With SG4, we obtain for tetragonal CuNi2AuN in P4/mmm a DOS within ~0.2 eV of EF of 0.517 states/eV per atom, a G_VRH of 77.83 GPa, a Hill-averaged Young's modulus of 209.0 GPa, a C11 of 374.6 GPa, a C12 of 173.4 GPa and a C13 of 147.6 GPa.